GGA-PBEsol predicts that Bi2 Cd1 Hf6 [No. 189] has a volume of 22 Å³ per atom.
AM05 gives Pb5 S2 Se2 Te1 [No. 12] (remark: doubtful: it includes the strain energy of another functional's geometry) an E_form of -0.6 eV per atom.
SevenNet-0 (machine-learned potential) predicts that Ba1 S3 Sn1 [No. 221] (at p = 12 GPa) has a polycrystalline shear modulus in the Voigt-Reuss-Hill approximation of 45.26 GPa, an E_VRH of 120.0 GPa, a c11 of 225.7 GPa, a c12 of 59.98 GPa, a c44 of 29.47 GPa and an isotropic Poisson ratio (VRH) of 0.326.
PET-MAD-S 1.6 (machine-learned potential) gives B1 C3 Ga4 V8 [No. 160] (+1.6% (0001) biaxial strain) a volume of 12 Å³ per atom.
HSE gives Zn3Al2S5Se [R3] a unit-cell parameter a of 6.675 Å, a c-axis length of 18.40 Å, a ρ_calc of 3.433 g cm⁻³, a mean nearest-neighbor separation of 2.302 Å, a minimum first-shell distance around Se of 2.378 Å and a longest center-to-vertex distance in the Se coordination polyhedron of 2.378 Å.
GGA-PBEsol gives PtCu6Ga [P-6m2] (remark: doubtful) a DOS within ~0.2 eV of E_F of 0.333 states/eV per atom.
GGA-PBEsol predicts that Al1 Cu1 Se2 [No. 31] has a ρ_calc of 4.795 g cm⁻³, a mean nearest-neighbor separation of 2.357 Å, a unit-cell parameter a of 3.967 Å, a b-axis length of 7.826 Å, a c-axis length of 5.544 Å and an average distance from the Se site to its 4 nearest neighbors of 2.412 Å. When Al1 Cu1 Se2 (chalcopyrite, I-42d) is measured, the density is 4.7 g/cm³.
rev-vdW-DF2 predicts that Ag1 Au1 Ir4 Y6 [No. 139] (remark: doubtful: it includes the strain energy of another functional's geometry) has an E_form of -0.8 eV per atom.
LAK predicts that Hf1 O6 Sn1 Sr2 [No. 225] (at p = 10 GPa) has an electron band mass of 0.49 m_e.
LDA predicts that Ag1 Co2 [No. 139] has a DOS within ~0.2 eV of E_F of 0.811 states/eV per atom, an average band velocity magnitude at E_F of 3.669 10⁵ m/s, a spin polarization near E_F of -62.46 % and a maximum site-projected spin moment of 1.640 Bohr magnetons.
r²SCAN predicts that Cd1 Ga2 [No. 139] has a ρ_calc of 7.212 g cm⁻³, a mean nearest-neighbor separation of 2.929 Å, a unit-cell parameter a of 3.071 Å, a c-axis length of 12.30 Å and an average distance from the Cd site to its 14 nearest neighbors of 3.191 Å.
PBEsol+D3 predicts that Ga2Al4As3Sb3 [P3m1] (remark: doubtful: it includes the strain energy of another functional's geometry) has an E_form of -0.2 eV per atom.
RPA@PBEsol gives Ga1 Mn2 Ta1 [No. 123] (remark: doubtful: it includes the strain energy of another functional's geometry) an E_form of -0.2 eV per atom.
BEEF-vdW gives Cl6 Co1 Ni1 [No. 162] a net magnetization of 0.1 μB per atom.
HSE predicts that Ca4Ir2Co2AlGa [C2] has a net magnetization of 0.3 μB per atom.
GGA-PBEsol predicts that Bi1 La2 O4 Te2 Y1 [No. 38] has a volume of 20 Å³ per atom.